{"formula": "orthorhombic O3W", "sg": "Pbcn", "case": "12 GPa", "xc": "SevenNet-0 (machine-learned potential)", "lowest optical phonon at the zone centre (negative if imaginary) [cm⁻¹]": -117.1}
{"formula": "CsNO3", "sg": "Pmmn", "xc": "SOGGA", "lowest optical phonon at the zone centre (negative if imaginary) [cm⁻¹]": 41.93, "mean electronic relative permittivity": 2.555, "long-wavelength refractive index (mean over directions)": 1.598, "lab value": "CsNO3 (hexagonal, P31): refractive index 1.55"}
{"formula": "hexagonal AgAuCs2Te2", "sg": "P-6m2", "case": "+1% [0001] uniaxial strain", "xc": "BEEF-vdW", "lowest optical phonon at the zone centre (negative if imaginary) [cm⁻¹]": 27.25}
{"formula": "NiAs-type PtSn", "xc": "r²SCAN", "lowest optical phonon at the zone centre (negative if imaginary) [cm⁻¹]": 74.26}
{"formula": "trigonal AlGeO3", "sg": "P-31m", "xc": "r²SCAN", "lowest optical phonon at the zone centre (negative if imaginary) [cm⁻¹]": 203.9, "mean lattice thermal conductivity at 300 K [W/(m K)]": 45.45, "lattice thermal conductivity across the c axis at 300 K [W/(m K)]": 51.69, "lattice thermal conductivity along the c axis at 300 K [W/(m K)]": 32.95, "mean lattice thermal conductivity at 300 K with a single isotope of each element [W/(m K)]": 47.22}
{"formula": "K2Tl3InBr6", "sg": "C2", "case": "+1% biaxial strain in the (001) plane", "xc": "r²SCAN", "lowest optical phonon at the zone centre (negative if imaginary) [cm⁻¹]": 16.41, "mean electronic relative permittivity": 3.865, "long-wavelength refractive index (mean over directions)": 1.966}
{"formula": "tetragonal Ba5In", "sg": "P4/mmm", "case": "ε_biax = -1.2% in the (100) plane", "xc": "HSE12", "lowest optical phonon at the zone centre (negative if imaginary) [cm⁻¹]": 21.67}
{"formula": "orthorhombic ordered BaYAs0.5P0.5", "sg": "Imma", "xc": "r²SCAN", "lowest optical phonon at the zone centre (negative if imaginary) [cm⁻¹]": -39.36}
{"formula": "rhombohedral As5BIn4", "sg": "R3m", "xc": "r²SCAN", "lowest optical phonon at the zone centre (negative if imaginary) [cm⁻¹]": 32.91}
{"formula": "In3Al2P2Sb3", "sg": "R3m", "case": "+3% uniaxial strain along [1-100]", "xc": "PBEsol", "lowest optical phonon at the zone centre (negative if imaginary) [cm⁻¹]": 25.58}
{"formula": "trigonal BaF6FeIn", "sg": "P3m1", "xc": "r²SCAN", "lowest optical phonon at the zone centre (negative if imaginary) [cm⁻¹]": 45.34}
{"formula": "tetragonal Ag2BaSi2", "sg": "I4/mmm", "case": "ε_biax = +2% in the (110) plane", "xc": "PET-OMat-S (machine-learned potential)", "lowest optical phonon at the zone centre (negative if imaginary) [cm⁻¹]": 63.86}